Q: What does r2SCAN+rVV10 give for TiAl (titanium aluminide) (Pnma, No. 62) (remark: doubtful: it includes the strain energy of another functional's geometry)?
A: The formation energy from the elements is -0.43 eV atom⁻¹.
Experimentally, TiAl (L10 (γ), P4/mmm) has a formation enthalpy of -75.3 kJ/mol (298 K).

Q: What does r2SCAN+SOC give for Y3PdAl3Si2 (P-62m)?
A: The formation energy from the elements is -0.86 eV atom⁻¹.

Q: What does DSH give for In2Sb2S3Se3 (R3m, No. 160) (-2% biaxial strain in the (0001) plane)?
A: The theoretical direct band gap is 1.484 eV.

Task: estimate the HSE result for niobium indium carbide MAX phase (P63/mmc, No. 194).
Answer: formation energy from the elements -0.58 eV atom⁻¹

Q: What does GGA-PBEsol give for SrScAs (P4/nmm, No. 129)?
A: The single-crystal elastic constant C33 is 17.74 GPa, the single-crystal elastic constant C44 is 18.87 GPa, the direction-averaged Drude plasma frequency is 1.964 eV, the bare in-plane plasma frequency ωp,ab is 1.593 eV, the c-axis unscreened plasma energy is 2.548 eV and the ⟨ρλ⟩ (orientational average) is 36.64 10⁻¹⁶ Ω m².

Task: estimate the PET-OMat-S (machine-learned potential) result for IrRuCu2Al4 (Cmm2, No. 35).
Answer: formation energy from the elements -0.59 eV atom⁻¹

Q: What does DD-r2SCANH give for BaTiNb2O8 (P-3m1, No. 164) (+3% uniaxial strain along [11-20])?
A: The theoretical band-gap energy is 5.65 eV.

Task: estimate the vdW-DF-cx result for Sc2PdAg (P4/mmm, No. 123).
Answer: cell volume per atom 18.3 Å³/atom